DFT results

Na3ScPa2Te6 (C2/m) was studied in r2SCAN+rVV10, where its ΔH_f equals -1.16 eV atom⁻¹.
Within r2SCAN+U, FrNiInF6 (Imma) is found to have a ΔH_f of -2.74 eV atom⁻¹.
Within r2SCAN, MgNi9In2 (R-3m) is found to have a ΔH_f of -0.03 eV atom⁻¹.
BaCaCu2Si2 (P-3m1) was studied in r2SCAN, where its ΔH_f equals -0.36 eV atom⁻¹.
ThV2Al20 (Fd-3m) was studied in r2SCAN, where its ΔH_f equals -0.22 eV atom⁻¹.
Li4HoEr3S8 (R-3m) was studied in r2SCAN, where its ΔH_f equals -2.13 eV atom⁻¹.
BaMg2NiZn (P4/mmm) was studied in r2SCAN, where its ΔH_f equals -0.08 eV atom⁻¹.
Within r2SCAN+rVV10, C26H28Cl2N4O2RuS2 (C2) is found to have a ΔH_f of -0.10 eV atom⁻¹.
Within r2SCAN, CaCoH3 (Pm-3m) is found to have a ΔH_f of -0.52 eV atom⁻¹.
Within r2SCAN+rVV10, PaHICl (R3m) is found to have a ΔH_f of -1.27 eV atom⁻¹.
PuOs3B2 (P6/mmm) was studied in r2SCAN, where its ΔH_f equals -0.33 eV atom⁻¹.
BaAuSn (Imm2) was studied in r2SCAN, where its ΔH_f equals -0.81 eV atom⁻¹.
CsNbMoO6 (P3) was studied in r2SCAN, where its ΔH_f equals -2.46 eV atom⁻¹.
Ta3Ru (P4/mmm) was studied in r2SCAN, where its ΔH_f equals -0.31 eV atom⁻¹.
C44H22F4N4 (P-1) was studied in r2SCAN+rVV10, where its ΔH_f equals -0.03 eV atom⁻¹.
Within r2SCAN, NaCaOF (P4/mmm) is found to have a ΔH_f of -3.03 eV atom⁻¹.